* InBN2 [P-4m2]: r2SCAN+rVV10 electron effective mass 0.18 electron masses